First-principles data

LDA run on Zr2PS2 (R-3m) (remark: without LO-TO splitting) finished: maximum zone-center phonon frequency (no LO-TO splitting) = 401 1/cm
PET-OMat-S (machine-learned potential) run on EuVO4 (I41/a), (001) surface, 8.5 Å film finished: surface energy γ = 0.47 J/m²